crystal; symmetry; method; result
Li2Ni12P7; P-6; r²SCAN; "volume-normalised absorption cross-section of a small spherical particle in water over 400–700 nm 20 μm²/μm³; volume-normalised absorption cross-section of a small spherical particle in water over 700–1350 nm 6.2 μm²/μm³"
Ce1 P2 Ru2; I4/mmm; r²SCAN; formation energy -1.11 eV atom⁻¹
Na4 Ra1 Sb2; R-3m; HSE06; calculated band gap E_g 1.27 eV
Eu3 O5 Ti2; Immm; r2SCAN+U; formation energy -2.95 eV atom⁻¹
Ce1 Ge2 Li1; Pnma; r²SCAN; "PDOS(E_F) of cerium 5d orbitals per eV per atom of Ce 0.39; PDOS(E_F) of cerium 4f orbitals per eV per atom of Ce 0.31; PDOS(E_F) of germanium 4s orbitals per eV per atom of Ge 0.014; PDOS(E_F) of germanium 4p orbitals per eV per atom of Ge 0.14"
Sn3 Ti2; Cmce; r²SCAN; "PDOS(E_F) of titanium 3d orbitals per eV per atom of Ti 0.70; PDOS(E_F) of tin 5s orbitals per eV per atom of Sn 0.016; PDOS(E_F) of tin 5p orbitals per eV per atom of Sn 0.15"
Nb2MnFe5B2; P4/mbm; r²SCAN; "niobium 4d occupation number per atom 4.2; occupied Nb 4d band center relative to the Fermi level -2.90 eV; manganese 3d occupation number per atom 5.8; occupied Mn 3d band center relative to the Fermi level -2.01 eV; iron 3d occupation number per atom 6.8; occupied Fe 3d band center relative to the Fermi level -2.26 eV"
Fe3 Si4 Zr2; Cmce; r²SCAN; "PDOS(E_F) of zirconium 4d orbitals per eV per atom of Zr 0.49; PDOS(E_F) of iron 3d orbitals per eV per atom of Fe 0.64; PDOS(E_F) of silicon 3p orbitals per eV per atom of Si 0.12"
orthorhombic AgGaS2; -; r²SCAN; "C44 21.0 GPa; C55 17.5 GPa; C66 19.1 GPa"
Ag8 Ba1 Zn4; I4/mmm; r²SCAN; "magnitude of C_Q(Zn) 5.55 MHz; highest Zn NQR frequency 1.55 MHz"
Fe1 In3 Rh4; P4/mmm; r²SCAN; "rigidity modulus 71.1 GPa; modulus of elasticity 189 GPa; transverse contraction ratio 0.33; mass per unit volume 10.7 g/cm^3; bulk modulus (K) 181 GPa; A^U 0.82"
B6 Ni21 Yb2; Fm-3m; r²SCAN; formation energy -0.28 eV atom⁻¹
Al1 As1 V6; Pm-3; r²SCAN; asymptotic Curie temperature 18 K
Ir2 La1 Nb1 Ti1; I-4m2; r²SCAN; "d_NN(Nb–Ir) 2.57 Å; d_NN(Ti–Ir) 2.57 Å; d_NN(La–Ir) 3.39 Å"
KPb2CeBr8; P2/m; r2SCAN+U; "average Bader volume per K atom 21.8 Å^3; average Bader volume per Pb atom 26.4 Å^3; average Bader volume per Ce atom 21.3 Å^3; average Bader volume per Br atom 43.5 Å^3"
Ca2 Ge4 Ir1 Ni3; P-4m2; r²SCAN; "nickel 3d occupation number per atom 8.9; occupied Ni 3d band center relative to the Fermi level -2.13 eV; iridium 5d occupation number per atom 8.2; occupied Ir 5d band center relative to the Fermi level -3.28 eV; germanium 4s occupation number per atom 1.5; occupied Ge 4s band center relative to the Fermi level -9.14 eV"
YNiRuSi2; I-4m2; r²SCAN; "rigidity modulus 93.2 GPa; modulus of elasticity 233 GPa; transverse contraction ratio 0.25; mass per unit volume 6.50 g/cm^3; bulk modulus (K) 156 GPa; A^U 0.25"
C5H8N4O4; Cc; r2SCAN+rVV10; "C11 30.1 GPa; C12 19.7 GPa; C13 23.9 GPa; C22 26.0 GPa; C23 13.4 GPa; C33 33.4 GPa"
K1 Mn1 O8 S2; P-1; r2SCAN+U; site-averaged Mn spin moment (incl. induced contributions) 4 μB
C11H10N2O5; P-1; r2SCAN+rVV10; "avg. Bader charge (C) 0.40 e; avg. Bader charge (H) 0.10 e; avg. Bader charge (O) -0.92 e; avg. Bader charge (N) -0.44 e"
Cl2 Te2 U1; C2/m; r2SCAN+rVV10; magnetic moment per atom 0.00 μ_B/atom
ScHfRh2; Fm-3m; r²SCAN; volume 16.9 Å³/atom
Ag2 F3 O1; P-1; HSE06; "max. abs. magnetic moment per Ag atom (within atomic spheres) 0.55 μB; max. abs. magnetic moment per O atom (within atomic spheres) 0.53 μB"
K3TaPo3Se; R3m; r2SCAN shifted to the HSE06 gap with spin–orbit coupling; "calculated absorption onset energy minus bandgap 0.03 eV; absorption threshold for vertical transitions at α = 10 μm⁻¹ 1.94 eV; direct absorption coefficient at 589 nm 13 per μm; photovoltaic efficiency limit of a 0.5 μm film from direct optical transitions 31.7 %"